First-principles data

| Crystal | System | Functional | Remark | Formation energy at the electrode's Fermi level (against bcc Nb and hcp Hf) [eV] |
|---|---|---|---|---|
| Nb_Hf in the TiN(001)/a-HfO2/TiN(001) stack | interface #1, 2.1 Å from the electrode's outermost atomic layer, first shell of 1 N and 5 O, 8.6×10¹³/cm² | LAK | one site in one model; not checked against measurements | 2.35 |